First-principles data

We ran DFT (r2SCAN) on an In atom (bonded to 5 O; 2.74 Å from the defect) at an O vacancy holding one H (charge +1; as H on metal; the missing O was bonded to 3 In; nearest metals In at 1.6 Å, In at 2.2 Å, In at 2.4 Å, In at 3.1 Å and In at 3.8 Å) in amorphous-phase In<sub>2</sub>O<sub>3</sub> (remark: such values missed their lab check, which had only other elements; a learned potential made the glass; includes a lasting rearrangement of the glass) and found that its ¹¹⁵In NMR quadrupolar coupling parameter C_Q is -140 MHz and its η<sub>Q</sub> is 0.21.

When an In atom (bonded to 6 O; 2.71 Å from the defect) at interstitial H (charge -1; as a hydroxyl; nearest metals In at 2.6 Å, In at 2.7 Å, Ga at 2.8 Å, In at 2.8 Å and In at 3.0 Å) in amorphous In-Ga oxide (In:Ga = 1:1) is calculated with DFT (r2SCAN) (remark: such values missed their lab check, which had only other elements; a learned potential made the glass; the structure isn't a minimum in HSE06; metals trap two of the electrons, and in HSE06 such forms are almost never as stable as charge +1; includes a lasting rearrangement of the glass; the sign means little, as η is near 1), the ¹¹⁵In NMR quadrupolar coupling parameter C_Q is 225 MHz and the η<sub>Q</sub> is 0.93.

When an In atom (bonded to 5 O at 2.03 to 2.39 Å) in amorphous In-Ga-Zn oxide (In:Ga:Zn = 2:1:1) (defect-free, quenched sample 6) is calculated with r²SCAN with semicore states (remark: such values missed their lab check, which had only other elements; a learned potential made the glass), the ¹¹⁵In NMR quadrupolar coupling parameter C_Q is 198 MHz.

When an In atom (bonded to 5 O; to 6 O without the defect; 2.51 Å from the defect) at an O vacancy (charge +2; the missing O was bonded to 3 In and 1 Zn; nearest metals In at 2.2 Å, In at 2.4 Å, Zn at 2.5 Å, In at 2.5 Å and Zn at 3.1 Å) in amorphous-phase InGaZnO<sub>4</sub> is calculated with LAK on r²SCAN geometries (remark: such values missed their lab check, which had only other elements; a learned potential made the glass), the ¹¹⁵In NMR quadrupolar coupling parameter C_Q is 257 MHz.

When an In atom (bonded to 5 O; 3.07 Å from the defect) at interstitial H (charge +1; as a hydroxyl; nearest metals Zn at 2.5 Å, In at 2.7 Å, Ga at 2.8 Å, Ga at 3.0 Å and In at 3.1 Å) in amorphous In-Ga-Zn oxide (In:Ga:Zn = 3:1:2) is calculated with DFT (r2SCAN) (remark: such values missed their lab check, which had only other elements; a learned potential made the glass; the structure isn't a minimum in HSE06), the ¹¹⁵In NMR quadrupolar coupling parameter C_Q is 242 MHz and the η<sub>Q</sub> is 0.46.

We ran LAK on r²SCAN geometries on an In atom (bonded to 6 O at 2.11 to 2.32 Å) in amorphous phase of In-Ga-Zn-O with 10:1:1 cation stoichiometry (quenched, defect-free, sample ID 1) (remark: such values missed their lab check, which had only other elements; a learned potential made the glass) and found that its ¹¹⁵In NMR quadrupolar coupling parameter C_Q is 176 MHz.

When an In atom (bonded to 6 O at 2.16 to 2.52 Å) in amorphous In-Zn oxide (In:Zn = 1:5) (defect-free, quenched sample 1) is calculated with DFT (r2SCAN) (remark: such values missed their lab check, which had only other elements; a learned potential made the glass), the ¹¹⁵In NMR quadrupolar coupling parameter C_Q is 212 MHz and the η<sub>Q</sub> is 0.31.

When an In atom (bonded to 6 O at 2.09 to 2.28 Å) in amorphous InGaO_x (In/Ga = 3/1) (quenched, defect-free, sample ID 1) is calculated with r²SCAN with semicore states (remark: such values missed their lab check, which had only other elements; a learned potential made the glass; the sign means little, as η is near 1), the ¹¹⁵In NMR quadrupolar coupling parameter C_Q is -149 MHz.